DFT results

Calculations on the (001) surface of VMo11 (Immm) (6.6 Å film) with r²SCAN yield a γ_surf of 3.1 J m⁻². With r2SCAN+rVV10, we obtain for the (010) surface of LiAg3Ru2O6 (C2/m) (13.3 Å film) (remark: doubtful: it includes the strain energy of another functional's geometry) a γ_surf of 1.8 J m⁻². Calculations on the (110) ordered SnS0.5SeTe0.5 surface (No. 44) (16.3 Å thick) with HSE (remark: doubtful: it includes the strain energy of another functional's geometry) yield a γ_surf of 0.2 J m⁻². Calculations on the (010) surface of HfGeN2O (Cc) (12.3 Å film) with SG4 (remark: doubtful: it includes the strain energy of another functional's geometry) yield a γ_surf of 1.4 J m⁻². With HSE, we obtain for the (11-20) surface of Co2PdNi (P-6m2) (7.7 Å film) (remark: doubtful: it includes the strain energy of another functional's geometry) a γ_surf of 0.8 J m⁻². Calculations on the (100) beta-zirconium monosilicide surface (No. 63) (5.6 Å thick) with PET-MAD-S 1.6 (machine-learned potential) yield a γ_surf of 2.4 J m⁻². Calculations on the (001) CoNi2 surface (No. 141) (15.5 Å thick) with GGA-PBEsol yield a γ_surf of 2.9 J m⁻². With r²SCAN, we obtain for the (10-11) WPd4 surface (No. 166) (9.5 Å thick) a γ_surf of 2.0 J m⁻². With GGA-PBEsol, we obtain for the (11-20) Ti2Ir3Sn2 surface (No. 160) (8.8 Å thick) a γ_surf of 1.5 J m⁻². With GGA-PBEsol, we obtain for the (11-20) AuInBi surface (No. 156) (9.4 Å thick) a γ_surf of 0.6 J m⁻². With HSE, we obtain for the (100) CaCuAl surface (No. 139) (8.6 Å thick) (remark: doubtful: it includes the strain energy of another functional's geometry) a γ_surf of 1.0 J m⁻². Calculations on the (110) surface of IrRh (Pmmn) (6.6 Å film) with HSE (remark: doubtful: it includes the strain energy of another functional's geometry) yield a γ_surf of 2.5 J m⁻². Calculations on the (010) LaGa3 surface (No. 12) (10.6 Å thick) with GGA-PBEsol yield a γ_surf of 1.1 J m⁻². With HSE, we obtain for the (11-20) Mo4InGeC2 surface (No. 187) (6.2 Å thick) (remark: doubtful: it includes the strain energy of another functional's geometry) a γ_surf of 2.2 J m⁻². With SevenNet-l3i5 (machine-learned potential), we obtain for the (10-11) surface of Ir2PdSn4 (R-3m) (7.2 Å film) a γ_surf of 0.6 J m⁻². Calculations on the (11-20) Ti2Ni3Cu surface (No. 164) (4.1 Å thick) with optB86b-vdW (remark: doubtful: it includes the strain energy of another functional's geometry) yield a γ_surf of 2.0 J m⁻².